ThZrNi2InBi (Fdd2) / r2SCAN / magnetic moment 0.00 μ_B/atom